Calculated properties

| formula | space group | case | method | result | observed |
|---|---|---|---|---|---|
| ordered Rb$_{0.25}$Na$_{0.75}$Ag$_2$ | P3m1 | - | r2SCAN | volume 22 Å³/atom | - |
| HgO$_2$Rb$_2$ | I4/mmm | - | r2SCAN | shear modulus 13 GPa; Young's modulus 33 GPa | - |
| Ba$_3$La$_4$O$_9$ | Cc | - | HSE06 | calculated least direct gap 5.09 eV | - |
| B$_6$CrO$_{18}$Sr$_6$Y | R$\bar{3}$ | - | HSE06 | energy of formation -2.9 eV/atom | - |
| K2BaSnTe4 | I-42m | - | r²SCAN+rVV10 | density 4.75 g/cm³; energy above competing phases 3 meV/atom; cohesive energy 3.33 eV/atom | K2BaSnTe4 (cubic): density = 4.745 g/cm³ (single crystal, calculated from X-ray cell) |
| O$_3$RbV(130) | Pbcm | - | r²SCAN+rVV10 | surface energy 0.4 J/m2 | - |
| C14 Ru$_2$Sc(11$\bar{2}$2) | - | - | r²SCAN+rVV10 | work function 4.2 eV | - |
| MgV2O5 | Cmcm | (010) surface, on: cation | r²SCAN+U | adsorption energy of H2O on a metal or metalloid ion -1.70 eV; adsorption energy of NH3 on a metal or metalloid ion -1.68 eV; adsorption energy of H2O on a metal or metalloid ion less that of NH3 -0.02 eV | - |